DFT results

Task: estimate the DFT (r2SCAN) result for a sheet of Cu2SnBr6.
Answer: lattice constant a 6.768 Å and out-of-plane distance between the outermost atoms 3.100 Å